Task: estimate the PBEsol on r2SCAN geometries result for vacancy-mediated Pd diffusion in iridium dioxide (space group P4_2/mnm) (occupying the Ir lattice site, associated with a missing Ir atom) (remark: not checked against measurements; a structure wasn't relaxed in its final electronic state).
Answer: Eb(solute–vacancy), with Eb > 0 for attraction 0.07 eV

Task: estimate the r²SCAN result for vacancy-mediated Ta diffusion in zirconium monocarbide (space group Fm-3m) (occupying the Zr lattice site, associated with a missing Zr atom) (remark: not checked against measurements).
Answer: Eb(solute–vacancy), with Eb > 0 for attraction 0.18 eV

Q: What does r²SCAN give for Ta migration by the vacancy mechanism in RhAl (space group Pm-3m) (on Rh's site, paired with a vacancy of Rh) (remark: not checked against measurements)?
A: The Eb(solute–vacancy), with Eb > 0 for attraction is 0.16 eV.

Q: What does r²SCAN give for vacancy-mediated Al diffusion in dipalladium silicide (space group P-62m) (occupying the Pd lattice site, associated with a missing Pd atom) (remark: not checked against measurements)?
A: The Eb(solute–vacancy), with Eb > 0 for attraction is 0.10 eV.

Task: estimate the PBEsol on r2SCAN geometries result for vacancy-mediated Zr diffusion in nickel monoaluminide (space group Pm-3m) (starting from an Zr_Ni–V_Ni pair, whose minimum-energy arrangement puts Zr on the Al sublattice) (remark: not checked against measurements; the host rearranges differently round the pair and the lone vacancy).
Answer: Eb(solute–vacancy), with Eb > 0 for attraction 0.29 eV

Task: estimate the PBEsol on r2SCAN geometries result for Ru migration by the vacancy mechanism in OsAl (space group Pm-3m) (on Os's site, paired with a vacancy of Os) (remark: not checked against measurements).
Answer: Eb(solute–vacancy), with Eb > 0 for attraction 0.03 eV

Q: What does RPBE on r2SCAN geometries give for vacancy-mediated Cu diffusion in Ru2Al3 (space group I4/mmm) (occupying the Al lattice site, associated with a missing Al atom) (remark: not checked against measurements)?
A: The Eb(solute–vacancy), with Eb > 0 for attraction is -0.01 eV.

Task: estimate the PBEsol on r2SCAN geometries result for Re migration by the vacancy mechanism in IrAl (space group Pm-3m) (on Al's site, paired with a vacancy of Al) (remark: not checked against measurements).
Answer: Eb(solute–vacancy), with Eb > 0 for attraction 0.20 eV

Task: estimate the PBEsol on r2SCAN geometries result for vacancy-mediated Cu diffusion in ScAl (space group Pm-3m) (occupying the Al lattice site, associated with a missing Al atom) (remark: not checked against measurements).
Answer: Eb(solute–vacancy), with Eb > 0 for attraction -0.02 eV

Q: What does RPBE on r2SCAN geometries give for vacancy-mediated In diffusion in niobium(IV) carbide (space group Fm-3m) (occupying the Nb lattice site, associated with a missing Nb atom) (remark: not checked against measurements; the ideal crystal is unstable in this method)?
A: The Eb(solute–vacancy), with Eb > 0 for attraction is -0.13 eV.

Task: estimate the optB86b-vdW on r2SCAN geometries result for vacancy-mediated Cr diffusion in molybdenum monophosphide (space group P-6m2) (occupying the Mo lattice site, associated with a missing Mo atom) (remark: not checked against measurements).
Answer: Eb(solute–vacancy), with Eb > 0 for attraction 0.02 eV

Task: estimate the optB86b-vdW on r2SCAN geometries result for Re migration by the vacancy mechanism in HfB2 (space group P6/mmm) (on Hf's site, paired with a vacancy of Hf) (remark: not checked against measurements; may not be converged with the cell's size).
Answer: Eb(solute–vacancy), with Eb > 0 for attraction 0.79 eV